Calculated properties

Task: estimate the PBEsol result for the band of the antisymmetric deformation of CH3 bonded to O (6 modes per cell) at the reacting site after the step O-H* + Hf(OMe)4 → O-Hf(OMe)3* + MeOH on hydroxylated alpha-Al<sub>2</sub>O<sub>3</sub> (0001) carrying 15.3 × 10¹⁴ bridging OH/cm² (supercell cross-section 1.4 nm²) (remark: not checked against measurements; the product may have lower forms).
Answer: infrared intensity (per cell, field normal to the surface) 3.5 km/mol

Q: What does HSE06-D3(BJ)//r²SCAN+rVV10 give for the reaction AsH2C(CH3)3(g) → AsHC(CH3)3* + H* (dissociative adsorption) at the two atoms of one dimer (bare Si and bare Si) on otherwise hydrogen-terminated Si(001) 2x1 surface (periodic surface cell, 2.36 nm²) (remark: not checked against measurements)?
A: The adsorption energy before reaction (negative if bound) is -1.51 eV and the reaction energy (from the separated reactants to the product) is -2.88 eV.

Task: estimate the PBEsol result for Hg<sub>2</sub>Pt (P4/mmm) (remark: the lattice has imaginary phonons at 295 K in one or more functionals).
Answer: lattice constant a 4.726 Å and lattice constant c 2.927 Å
In experiments on it, a = 4.68, c = 2.91 Å.

Q: What does r²SCAN+rVV10 give for the etch step (*O)3SiF + HCl(g) → (*O)2SiClF + *OH (HCl breaking the Si-O back bond) on amorphous SiO<sub>2</sub> surface bearing 4.1 OH per square nanometre (initial bond lengths at one Si site: Si–F 1.58 Å, Si–O 1.60, 1.61, 1.63 Å, cell area 1.45 nm²) (remark: one patch of a glass that a learned potential made; one site of one small amorphous model; the reference surface relaxed to a lower form; the surface is metastable, as it has a lower form)?
A: The Bader charge of the reacting O atom at the transition state is -1.57 e, the Bader charge of the reacting Si atom at the transition state is 3.32 e, the Bader charge of the reacting Cl atom at the transition state is -0.69 e and the Bader charge of the reacting H atom at the transition state is 0.64 e.

Task: estimate the HSE06-D3(BJ)//r²SCAN+rVV10 result for the reaction C2H4(g) → C2H4* (addition to dangling bonds; one C atom bonds to each site) at an atom of a step's edge and the lower terrace's nearest (bare C and bare Si) on otherwise hydrogen-covered (0001) face of 4H-SiC with bilayer steps (periodic surface cell, 2.62 nm²) (remark: not checked against measurements).
Answer: adsorption energy before reaction (negative if bound) -0.31 eV and reaction energy (from the separated reactants to the product) -4.19 eV

Task: estimate the scalar-relativistic r²SCAN result for an isolated pair of neutral Sn and W atoms (lowest electronic state found, the interaction energy over the bare nuclei's repulsion) (remark: not checked against measurements; lacks spin-orbit coupling, which matters here).
Answer: screening function (1.1 Å apart) 0.00378, screening function (1.2 Å apart) 0.00271, screening function (1.3 Å apart) 0.00194, screening function (1.4 Å apart) 0.00138, screening function (1.5 Å apart) 0.000966 and screening function (1.6 Å apart) 0.000665

Task: estimate the scalar-relativistic PBE0 result for an isolated pair of neutral Fe and W atoms (lowest electronic state found, head-on collision, by centre-of-mass energy) (remark: not checked against measurements).
Answer: distance of closest approach (at 300 eV) 0.840 Å, distance of closest approach (at 1000 eV) 0.638 Å and distance of closest approach (at 3000 eV) 0.4626 Å

Q: What does HSE06 on r²SCAN geometries give for an O atom (bonded to 1 In and 2 Ga; 3.48 Å from the defect) at an O vacancy (charge 0; the missing O was bonded to 1 In and 2 Ga; nearest metals Ga at 1.7 Å, Ga at 1.7 Å, In at 2.5 Å, In at 2.9 Å and Ga at 3.2 Å) in amorphous In-Ga mixed oxide with a molar In-to-Ga ratio of 1:1 (remark: such values missed their lab check; a learned potential made the glass)?
A: The quadrupole coupling C_Q of ¹⁷O is 4.05 MHz.